Simulation summary

Task: estimate the r²SCAN ΔSCF on r²SCAN+rVV10 geometries result for an O atom (in C4H12NO3Si; bonded to H and O; accepting 2 H bonds from O, donating an H bond to O) of the adsorbed product of the step O-SiMe2(NMe2)* + O3 → O-SiMe2(NMeCH2-OOOH)* (earlier: SiMe2(NMe2)2 binds at O-H and loses NMe2 as HNMe2) on α-cristobalite SiO2 (101) with silanol number αOH = 4.9 nm⁻² (single silanols) (coverage 0.61 per nm²) (remark: not checked against measurements; the product may have lower forms).
Answer: initial-state part of the O 1s shift (relative to O bonded to O in gaseous O3) -0.62 eV

Task: estimate the PBEsol ΔSCF on HSE06 geometries result for an O atom (bonded to 2 Si at 1.62 to 1.66 Å with an angle of 142°; 3.3 Å from the defect's centre; 0.9 Å into the amorphous SiO2 from the interface) at a Si dangling bond (backed by three Si, a centre of the Pb family) (charge 0; spin moment 1 μB; 0.8 Å into the Si from the interface) in a stack of SiO2/Si(110) interface (remark: atoms' shifts narrowly missed their lab check; one small model of the interface).
Answer: initial-state part of the O 1s shift (relative to the same atom without the defect) 0.00 eV and final-state (screening) part of the O 1s shift (relative to the same atom without the defect) -0.01 eV

Task: estimate the r²SCAN ΔSCF on r²SCAN+rVV10 geometries result for an O atom (in ClMoO2; bonded to Mo; accepting an H bond from O; one of 2 alike) of the adsorbed product of the step O-H* + MoO2Cl2 → O-MoO2Cl* + HCl on Si(111), with one OH on each top Si atom (coverage 0.87 per nm²) (remark: not checked against measurements; an idealized termination; the product may have lower forms).
Answer: initial-state part of the O 1s shift (relative to O bonded to Mo in gaseous MoO2Cl2) -0.77 eV

Q: What does r²SCAN ΔSCF on r²SCAN+rVV10 geometries give for an O atom (bonded to Mo, and to Mg of the surface; O-Mo 1.71 Å, O-surface Mg 2.18 Å) of intact adsorbed MoO2Cl2 on pristine MgO(100) (coverage 0.71 per nm²) (remark: its lab check passed, but had no case like this; a bond of the surface opens)?
A: The initial-state part of the O 1s shift (relative to the substrate's own line) is 2.87 eV.

Task: estimate the r²SCAN ΔSCF on r²SCAN+rVV10 geometries result for a surface O atom (bonded to 6 La; 2.1 Å below the surface's top heavy atom; one of 9 alike) of La2O3(0001) (hexagonal phase, clean surface) (remark: its lab check passed, but had no case like this; the substrate's O line converged slowly).
Answer: initial-state part of the O 1s shift (relative to the substrate's own line) -0.08 eV

Q: What does r²SCAN ΔSCF on r²SCAN+rVV10 geometries give for an O atom (in HO2; bonded to H and O, and to Hf of the surface) of reacted H2O2 (split into HO2 (on Hf) and H (on O)) on clean (-111) face of HfO2 in the monoclinic phase (coverage 0.76 per nm²) (remark: its lab check passed, but had no case like this; other products may be lower)?
A: The initial-state part of the O 1s shift (relative to the substrate's own line) is 2.50 eV.

Task: estimate the r²SCAN ΔSCF on r²SCAN+rVV10 geometries result for an O atom (in C9H21O6Ti; bonded to 2 O) of the adsorbed product of the step O-Ti(OiPr)3* + O3 → O-Ti(OiPr)2(OCMe2-OOOH)* (earlier: Ti(OiPr)4 binds at O-H and loses OiPr as iPrOH) on anatase TiO2(001) hydroxylated to 4.7 terminal OH groups/nm² (coverage 0.78 per nm²) (remark: its lab check passed, but had no case like this; the real surface's full reconstruction is left out; the product may have lower forms).
Answer: initial-state part of the O 1s shift (relative to the substrate's own line) 2.76 eV

Q: What does r²SCAN ΔSCF on r²SCAN+rVV10 geometries give for an O atom (bonded to N) of intact adsorbed N2O on clean amorphous InGaZnO4 (coverage 0.86 per nm²) (remark: its lab check passed, but had no case like this; one small patch, and a learned potential made the glass)?
A: The initial-state part of the O 1s shift (relative to the substrate's own line) is 4.05 eV.

Task: estimate the PBEsol ΔSCF on HSE06 geometries result for an O atom (bonded to 3 Hf at 2.02 to 2.11 Å; 2.0 Å from the defect's centre; 3.4 Å into the amorphous HfO2 from the interface) at an O vacancy (charge +1; spin moment 1 μB; 2.7 Å into the amorphous HfO2 from the interface) in a stack of amorphous HfO2 on amorphous SiO2 (remark: atoms' shifts narrowly missed their lab check; one small model of the interface; includes a wider rearrangement of the stack).
Answer: initial-state part of the O 1s shift (relative to the mean line inside the amorphous HfO2 without the defect) 0.57 eV and final-state (screening) part of the O 1s shift (relative to the mean line inside the amorphous HfO2 without the defect) -0.06 eV

Task: estimate the PBEsol ΔSCF on HSE06 geometries result for an O atom (bonded to 2 Si at 1.63 to 1.65 Å with an angle of 147°; 1.6 Å from the defect's centre; 0.1 Å into the Si from the Si/SiO2 interface at the channel's upper face) at a Si dangling bond (backed by two Si and one O) (charge 0; spin moment 1 μB; 0.6 Å into the Si from the Si/SiO2 interface at the channel's upper face) in a stack of aluminum-doped HfO2/SiO2 on (001) silicon (remark: atoms' shifts narrowly missed their lab check; one small model of the interface; includes this model's interface dipole).
Answer: initial-state part of the O 1s shift (relative to the mean line inside the amorphous SiO2 on the channel's upper face without the defect) 0.10 eV and final-state (screening) part of the O 1s shift (relative to the mean line inside the amorphous SiO2 on the channel's upper face without the defect) -1.25 eV

Q: What does r²SCAN ΔSCF on r²SCAN+rVV10 geometries give for an O atom (bonded to H and C; donating an H bond to F) of intact adsorbed HCOOH on amorphous Al2O3 bearing 7.2 fluorine atoms per square nanometer (coverage 0.90 per nm²) (remark: not checked against measurements; one small patch, and a learned potential made the glass; the surface is metastable, as it has a lower form)?
A: The initial-state part of the O 1s shift (relative to O bonded to H and C in gaseous HCOOH) is 1.82 eV.

Task: estimate the r²SCAN ΔSCF on r²SCAN+rVV10 geometries result for an O atom (in CO; bonded to C) of reacted CO (inserted into a surface Ge-Si bond) on Si0.5Ge0.5(100)-(2×1), with one H on each dimer atom (coverage 0.82 per nm²) (remark: not checked against measurements; one random arrangement of the alloy; other products may be lower).
Answer: initial-state part of the O 1s shift (relative to O bonded to C in gaseous CO) -2.22 eV

Task: estimate the r²SCAN ΔSCF on r²SCAN+rVV10 geometries result for an O atom (in C5H14AlO; bonded to H, C and Al; donating an H bond to O) of reacted AlMe2(OiPr) (turned into C5H14AlO (with H from the slab, on O)) on O/TiN(111) (1 ML in bulk-continuation N sites, 1/3 of the O present as OH) (coverage 1.08 per nm²) (remark: not checked against measurements; an idealized termination; other products may be lower).
Answer: initial-state part of the O 1s shift (relative to O bonded to C and Al in gaseous AlMe2(OiPr), after adding the adsorbate-free surface's work function) 1.64 eV

Task: estimate the r²SCAN ΔSCF on r²SCAN+rVV10 geometries result for an O atom (in ClMoO2; bonded to Mo, and to In of the surface; one of 2 alike) of the adsorbed product of the step O-H* + MoO2Cl2 → O-MoO2Cl* + HCl on hydroxylated (111) surface of bixbyite-type In2O3 with a bridging OH coverage of 3.4 nm⁻² (coverage 0.56 per nm²) (remark: not checked against measurements; the product may have lower forms).
Answer: initial-state part of the O 1s shift (relative to O bonded to Mo in gaseous MoO2Cl2) -1.15 eV

Task: estimate the r²SCAN ΔSCF on r²SCAN+rVV10 geometries result for an O atom (bonded to Ru) of intact adsorbed RuO4 on a-Si3N4 with 4.3 NH2 sites and 4.3 NH sites per nm² of surface (coverage 0.86 per nm²) (remark: not checked against measurements; one small patch, and a learned potential made the glass; the surface is metastable, as it has a lower form; a bond of the surface opens; about the mean of a spin-split line).
Answer: initial-state part of the O 1s shift (relative to O bonded to Ru in gaseous RuO4) -3.04 eV

Q: What does r²SCAN ΔSCF on r²SCAN+rVV10 geometries give for an O atom (in ClMoO2; bonded to Mo) of the adsorbed product of the step MoO2Cl2 → MoO2Cl* + Cl* on clean (110) face of SnO2 in the rutile structure (coverage 0.78 per nm²) (remark: its lab check passed, but had no case like this; the product may have lower forms)?
A: The initial-state part of the O 1s shift (relative to the substrate's own line) is 0.94 eV.